Formula	Case	Functional	Remark	E_sol (most stable site, vs. free gas, < 0 if bound, median of 5 cells) [eV]
amorphous SiO2 of low density	one CH4 molecule	PBE0-D3(BJ) on r2SCAN+rVV10 geometries	not checked against measurements; the glass is a bond-switching model	-0.32